DFT results

Within r2SCAN-D4//ωB97X-D3(BJ), the gas-phase ion-pair formation e⁻ + SnH2Br2 → SnH2Br⁺ + Br⁻ + e⁻ (remark: not checked against measurements) is found to have a thermodynamic threshold (T = 0 K) of 7.79 eV.
The reaction Mg(C5H5)2(g) + H* → MgC5H5* + C5H6(g) (exchange with a surface group; the molecule's C atom bonds to the surface group's H atom, and the rest of the molecule stays on the surface) at a surface N atom on H-covered AlN(000-1) (H on three top atoms in four, 1.00 nm² cell) was studied in ωB97M-V//r2SCAN+rVV10 (remark: not checked against measurements; includes a rearrangement after desorption), where its desorption energy E<sub>des</sub> (gaseous product) equals -0.32 eV.
A freestanding (100) thin film (t = 0.69 nm) of tetragonal NbAs [I4<sub>1</sub>md] (4-atomic-layer slab, ordered H adsorption on the top side at a coverage of 2.4 × 10¹⁴ atoms/cm², conduction along [001] at 300 K) was studied in PBEsol + non-self-consistent spin-orbit coupling on rescaled r2SCAN geometries (remark: not checked against measurements; a slightly lower magnetic state may exist), where its width-normalized ballistic conductance equals 2.41 G₀/nm, its ballistic electrical conductance divided by cross-section area equals 0.271 ×10¹⁵ S/m², its specific ballistic conductance (G/A) divided by its bulk value equals 13.5 and its electrical conductivity normalized to the bulk value for the same constant relaxation time equals 14.2.
The point defect Rh<sub>Zr</sub> in monoclinic ZrO<sub>2</sub> (N↑ − N↓ equivalent to 1 μB at q = -2 and 0 μB at q = -3) was studied in DFT-HSE06 (remark: one charge is never the lowest (negative U); the host also self-traps holes; such values missed their lab check), where its PL band width W(0 K) for hole capture by the -3 state equals 0.49 eV.
Within RPBE//rev-vdW-DF2, the reaction Mo(HCl)NCl4* → MoNCl4* + HCl* on Mo/N-terminated β-Mo2N(001) (remark: only an estimate, as no saddle converged; the top lies below the separated reactants or products) is found to have a forward barrier E<sub>a</sub>,fwd, referenced to the adsorbed reactant of -0.04 eV.
the gas-phase dissociation i-Si4H10⁺ → SiH(SiH3)2⁺ + SiH3 was studied in ωB97M-V//ωB97X-D3(BJ) (remark: not checked against measurements), where its D(0 K) equals 1.51 eV.
gaseous HOF (name: hypofluorous acid) was studied in ωB97X-D3(BJ), where its net Hirshfeld charge on the O atom equals -0.12 e, its net Hirshfeld charge on the H atom equals 0.20 e and its net Hirshfeld charge on the F atom equals -0.07 e.
The point defect Gd<sub>C</sub> in beta-SiC (q = +3, Gd relaxed off-site, no electron–phonon scattering) was studied in PBEsol (partly with r2SCAN force constants) + T-matrix and Boltzmann transport (remark: the same calculation in r2SCAN missed its lab check on dopants that give free carriers; the defect's scattering is probably a little low; may not be converged in the phonon mesh; rough, as it's largely extrapolated to long waves; from a small supercell, whose images affect the defect strongly), where its phonon thermal conductivity at 300 K and a defect density of 1 × 10²¹ cm⁻³ equals 31.1 W/(m·K).
the loss of one H atom from adsorbed CH<sub>3</sub>CH<sub>2</sub>CH<sub>2</sub>CH<sub>2</sub> to the Rh(111) surface, leaving CH<sub>3</sub>CH<sub>2</sub>CHCH<sub>2</sub>* and H* was studied in RPBE//rev-vdW-DF2 (remark: not checked against measurements), where its ΔE<sub>r</sub> (each adsorbed species calculated separately) equals -0.13 eV.
A V<sub>O</sub>-V<sub>O</sub> pair in quartz (SiO<sub>2</sub>) [P3<sub>2</sub>21] (charge -1, spin 1/2, about C2 symmetry, nucleus: O with 2 Si at 1.59 to 1.66 Å, 3.27 Å from the atom with the most spin, mean of 2 alike) was studied in DFT-HSE06, where its smallest-magnitude principal value of the ¹⁷O hyperfine tensor equals -14.5 MHz, its principal component of A(¹⁷O) with the second-largest magnitude equals -15.0 MHz, its principal component of A(¹⁷O) with the largest absolute value equals -18.1 MHz and its core contribution to the ¹⁷O Fermi contact term equals 0.09 MHz.
Within r2SCAN+rVV10, the reaction BH3(g) → BH2* + H* (dissociative adsorption) at the two atoms of one dimer (bare Si and bare Si) on clean Si(001)-2×1 with −3.0% in-plane biaxial strain (surface cell area 2.22 nm²) is found to have a B-Si bond length of the newly formed bond in the product of 1.94 Å and a H-Si bond length of the newly formed bond in the product of 1.50 Å.
A C<sub>B</sub>-H<sub>i</sub> pair in h-BN [P6<sub>3</sub>/mmc] (at the measured lattice, charge 0, C3v symmetry, local vibrational mode: the only one, mainly a stretch of C-H) was studied in DFT-r2SCAN, where its change in harmonic wavenumber upon deuteration at the defect's H site equals -825.0 cm^-1, its harmonic isotopic frequency ratio ω_H/ω<sub>D</sub> (D substituted for the H atom of the defect) equals 1.362 and its harmonic isotope shift ν(¹³C) − ν(¹²C) for substitution of the defect C atom equals -8.6 cm^-1.
The reaction HfBr3* + F* + SiBr4(g) → HfBr4* + SiFBr3(g) at a top Hf atom (originally bonded to already come out onto the surface, 6.3 Å from its site, and has 6 F) on fluorinated m-HfO<sub>2</sub>(-111) with 18.3 F/nm² (with surface reconstruction, 1.31 nm² surface cell) was studied in r2SCAN+rVV10 (remark: not checked against measurements; a state may be metastable; the surface has many rebuilt forms, and lower ones may exist; the surface is metastable, as it has a lower form), where its ligand-uptake reaction energy equals 0.01 eV.
Within r2SCAN on r2SCAN+rVV10 geometries, intact adsorbed PH3 on bare TiSi<sub>2</sub> (001) substrate (C54 phase) (adsorbed at an areal density of 0.64/nm²) (remark: the thin slab distorts; the surface is metastable, as it has a lower form; at best metastable, as a reacted form is lower) is found to have a surface work function in the presence of the adsorbate of 3.49 eV.
Within r2SCAN-D4//ωB97X-D3(BJ), the gas-phase electron–RhCl(CO)<sub>2</sub> collision process yielding the Rh(CO)<sub>2</sub>⁺ fragment ion, a neutral Cl atom and 2 free electrons (remark: not checked against measurements; a ground state's spin is unsure) is found to have a thermodynamic threshold (T = 0 K) of 11.83 eV.
Within r2SCAN+rVV10, an N atom (bonded to 2 H and C; N-C 1.47 Å) of gaseous ethylenediamine (isolated molecule) is found to have a length of the N–H bond of 1.01 Å.
Co(iPr-amd) adsorbed on Al/Co-terminated CoAl(110) (iPr-amd: N,N'-diisopropylacetamidinate) was studied in RPBE//rev-vdW-DF2 (remark: the same calculation in rev-vdW-DF2 missed its lab check; the program warned about an electronic state), where its ΔE<sub>form</sub> (ref. Co(s), CH<sub>4</sub>(g), NH<sub>3</sub>(g), H<sub>2</sub>(g)) equals 9.27 eV.
The etch step *AuCl + *Cl → AuCl2(g) (the Au is an adatom, and takes Cl from the terrace) on Au(111) with a terrace Cl density of 5.2 per nm² (surface unit cell of 1.16 nm²) was studied in rev-vdW-DF2//r2SCAN+rVV10 (remark: not checked against measurements), where its reaction barrier equals 0.21 eV and its barrier for the reverse step, starting from the adsorbed products equals 0.98 eV.
Within DD-r2SCAN, the point defect Hg<sub>Hf</sub> in m-HfO<sub>2</sub> (N↑ − N↓ equivalent to 1 μB at q = +1 and 0 μB at q = 0) (remark: such values missed their lab check) is found to have a photon energy of vertical emission on electron capture at charge +1, if radiative of 3.84 eV and an E<sub>abs</sub> for electron photoemission to the conduction band from q = 0 (vertical) of 6.04 eV.
Within r2SCAN+rVV10, wurtzite Ga0.75Sc0.25N with Gd on 4.17% of the cation sites (stress-free, one quasi-random Ga34Sc12Gd2N48 cell) (remark: this method missed its lab check) is found to have an ε<sub>∞</sub>,⊥ of 5.80 and an ε∞ (E ∥ c) of 5.91.
Within transition-state theory on optB88-vdW//r2SCAN+rVV10, the reaction MoOF4 → MoOF3* + F* at a full inhibitor layer of (dimethylamino)trimethylsilane (bound by SiMe3(NMe2) → SiC5H14N* + ½ H2; 2.0 per nm²), less one molecule per cell, on bare Mo(110) (1.54 nm² cell, gas at 10 Pa) (remark: not checked against measurements; an upper limit; with estimated vibrations) is found to have a log10 of the net rate per site in s⁻¹ at 250 °C, ignoring competing reactions of 4.2, a log10 of the net rate per site in s⁻¹ at 400 °C, ignoring competing reactions of 4.2 and a log10 of the net rate per site in s⁻¹ at 550 °C, ignoring competing reactions of 4.1.
Within RPBE//r2SCAN+rVV10, the reaction SiMe2(tBu)(NMe2) → C8H20NSi* + H* (by C-H scission, with the H going to the surface's N; SiMe2(tBu)(NMe2) = (tert-butyl)(dimethylamino)dimethylsilane) on clean TiN(100) (1.16 nm² surface unit cell) (remark: r2SCAN+rVV10 missed its lab check on barriers) is found to have an activation barrier relative to the adsorbed state of 1.29 eV and a saddle-point energy relative to the isolated reactants of 2.11 eV.
Within DFT-r2SCAN, a regular Si-N bond near the interface of Si3N4 on the polar faces of GaN (1.1 Å into the amorphous Si3N4 from interface 2, the N face, (000-1), of GaN against Si3N4, total charge 0, reaction: Si-N + H2O → Si-OH + H-N) (remark: one path at one site in one model; the bonds that change differ from those named; an end point may not be fully relaxed; may include a change elsewhere in the stack; more than one step, with one saddle converged; the path dips below its end; only H's modes are counted, with one too many at the saddle; not checked against measurements) is found to have a vibrational zero-point term in the forward activation barrier for ¹H of -0.004 eV, a zero-point energy of the transition state minus that of the reactant state, with deuterium of -0.003 eV, a zero-point contribution to the barrier of the back reaction with hydrogen of 0.019 eV, a ΔZPE‡_rev (D) of 0.014 eV, a zero-point energy correction to the reaction energy, with hydrogen of -0.023 eV and a zero-point energy correction to the reaction energy, with deuterium of -0.016 eV.
The reaction SiMe2(NMe2)2 → SiMe2(NMe2)* + NMe2* (with further changes of bonds; SiMe2(NMe2)2 = bis(dimethylamino)dimethylsilane) on Cu2O(100) with 5.6 bridging OH per nm² (a model of copper's native oxide) (1.43 nm² cell, gas at 10 Pa) was studied in transition-state theory on HSE06-D3(BJ)//r2SCAN+rVV10 (remark: r2SCAN+rVV10 missed its lab check on sticking probabilities; other bonds change too; the saddle covers only part of the step; with estimated vibrations), where its log10 of the net rate per site in s⁻¹ at 150 °C, ignoring competing reactions equals -10.9, its log10 of the net rate per site in s⁻¹ at 250 °C, ignoring competing reactions equals -9.4, its log10 of the net rate per site in s⁻¹ at 350 °C, ignoring competing reactions equals -8.4 and its log10 of the net rate per site in s⁻¹ at 450 °C, ignoring competing reactions equals -7.6.